Computed values

| formula | space group | system | method | remark | mean radial displacement of the defect's first coordination shell (positive outward) [Å] | largest displacement magnitude among host-lattice atoms [Å] |
|---|---|---|---|---|---|---|
| Mg2CdZn5O8 | R3m | neutral Mg-on-Zn antisite (site 2 of 5), 48-atom cell | hybrid DFT (HSE06) | - | -0.013 | 0.025 |
| Y3Fe8Ni | R-3m | neutral Fe vacancy (6-fold site), 36-atom cell | DFT (r2SCAN) | - | -0.049 | 0.176 |
| Yb3Pt4 | R-3, rhombohedral | neutral missing platinum atom (VPt) (site 2 of 3), calculated in a cell of 28 atoms | DFT (r2SCAN) | doubtful | -0.006 | 0.079 |
| ordered In0.25Al0.75As | I2_12_12_1, orthorhombic | neutral missing arsenic atom (VAs) (next to 4 Al), calculated in a cell of 32 atoms | DFT (r2SCAN) | - | -0.142 | 0.744 |
| HfSn2GeO8 | Cmmm | neutral Hf-on-Sn antisite, 24-atom cell | DFT (r2SCAN) | - | 0.012 | 0.025 |
| Hg2Zn4STe5 | Cm | neutral Hg vacancy (next to 1 S and 3 Te), 36-atom cell | DFT (r2SCAN) | - | -0.247 | 0.373 |
| ZrTi2Sn2S10 | P3m1, trigonal | neutral zirconium-on-titanium antisite (ZrTi) (site 2 of 2), calculated in a cell of 45 atoms | r2SCAN+D3(BJ) | - | 0.099 | 0.099 |
| Li2BaNb2O7 | I4/mmm, tetragonal | neutral niobium-on-lithium antisite (NbLi), calculated in a cell of 24 atoms | DFT (PBEsol) | - | -0.102 | 0.271 |
| Fe4PtPd3 | Pmma | neutral Pd vacancy (site 2 of 3), 32-atom cell | DFT (r2SCAN) | - | -0.031 | 0.086 |
| TiAu4Zn3 | P4/mmm | neutral Au vacancy, 32-atom cell | DFT (r2SCAN) | - | -0.088 | 0.215 |
| ordered In0.2Ga0.8As0.2Sb0.8 | Cm, monoclinic | neutral missing gallium atom (VGa) (site 4 of 4), calculated in a cell of 30 atoms | DFT (r2SCAN) | - | -0.219 | 0.510 |
| LaTaN2O | Pmc21 | neutral Ta vacancy, 40-atom cell | DFT (PBEsol) | - | 0.078 | 0.284 |
| ordered Si1.5Ge0.5C | C222, orthorhombic | neutral missing carbon atom (VC) (site 2 of 3), calculated in a cell of 24 atoms | DFT (PBEsol) | - | -0.010 | 0.374 |
| TiHf2C2N | P3m1, trigonal | neutral missing carbon atom (VC) (next to 3 Hf and 3 Ti), calculated in a cell of 24 atoms | DFT (r2SCAN) | - | 0.090 | 0.130 |
| molybdenum diarsenide | Cmc2_1, orthorhombic | neutral missing arsenic atom (VAs) (4-fold site), calculated in a cell of 36 atoms | DFT (r2SCAN) | - | -0.011 | 0.279 |
| TlCdCrCl6 | P312, trigonal | neutral missing chlorine atom (VCl), calculated in a cell of 27 atoms | DFT (r2SCAN) | - | 0.331 | 0.691 |
| MgRhPdGa | F-43m, cubic | neutral missing rhodium atom (VRh), calculated in a cell of 32 atoms | DFT (r2SCAN) | - | -0.056 | 0.135 |
| Ga2AlB2As5 | R3m, rhombohedral | neutral missing gallium atom (VGa) (site 1 of 2), calculated in a cell of 30 atoms | DFT (r2SCAN) | - | -0.283 | 0.299 |
| Sc2Rh4Pt2B | I4/mmm | neutral Pt-on-Rh antisite, 36-atom cell | DFT (r2SCAN) | - | 0.029 | 0.029 |
| SrAl2As2 | P63/mmc | neutral As vacancy, 40-atom cell | DFT (PBEsol) | - | -0.170 | 0.171 |
| ordered Ge0.8Si0.2 | Cm, monoclinic | neutral missing germanium atom (VGe) (site 2 of 8), calculated in a cell of 50 atoms | DFT (r2SCAN) | - | -0.282 | 0.365 |
| HfTiMoNi | P4mm | neutral Ti vacancy, 32-atom cell | DFT (r2SCAN) | - | 0.000 | 0.209 |
| MgTiRh4Zn2 | P4/mmm | neutral Rh-on-Mg antisite, 32-atom cell | DFT (r2SCAN) | - | -0.017 | 0.018 |
| Ca2Cr3O8 | C2/m, monoclinic | neutral chromium-on-calcium antisite (CrCa), calculated in a cell of 26 atoms | DFT (r2SCAN) | - | -0.160 | 0.279 |
| Ba4RhO | P2/m, monoclinic | neutral missing rhodium atom (VRh), calculated in a cell of 24 atoms | DFT (r2SCAN) | - | 0.058 | 0.232 |
| Ca2PdAu3In2 | P3m1 | neutral Au vacancy (next to 1 Au, 4 Ca, 3 In and 3 Pd), 32-atom cell | DFT (r2SCAN) | - | -0.017 | 0.188 |
| Ba2HfS4 | P2_1/m, monoclinic | neutral missing sulfur atom (VS) (site 3 of 3), calculated in a cell of 28 atoms | hybrid DFT (HSE06) | - | 0.000 | 0.949 |
| PdNb2Se6 | C2/m, monoclinic | neutral missing selenium atom (VSe) (site 1 of 3), calculated in a cell of 45 atoms | r2SCAN+D3(BJ) | - | 0.128 | 0.199 |
| ordered RuCl2.5I0.5 | Amm2, orthorhombic | neutral missing chlorine atom (VCl) (site 1 of 3), calculated in a cell of 32 atoms | r2SCAN+D3(BJ) | - | 0.044 | 0.082 |
| Cs2ScCoBr6 | P-3m1, trigonal | neutral missing bromine atom (VBr), calculated in a cell of 30 atoms | DFT (r2SCAN) | - | -0.063 | 0.310 |
| CaInGe | P6_3/mmc, hexagonal | neutral missing indium atom (VIn), calculated in a cell of 36 atoms | DFT (r2SCAN) | - | -0.173 | 0.433 |
| SrPdIn | P31m, trigonal | neutral palladium-on-strontium antisite (PdSr), calculated in a cell of 27 atoms | DFT (PBEsol) | - | -0.172 | 1.079 |